Simulation summary

At the r²SCAN level, Ga₃Pd₂Sr₄ [No. 12] shows a 4d-projected local density of states at the Fermi level per eV per strontium atom of 0.45, a 4d-projected local density of states at the Fermi level per eV per palladium atom of 0.17, a 4s-projected local density of states at the Fermi level per eV per gallium atom of 0.034 and a 4p-projected local density of states at the Fermi level per eV per gallium atom of 0.50.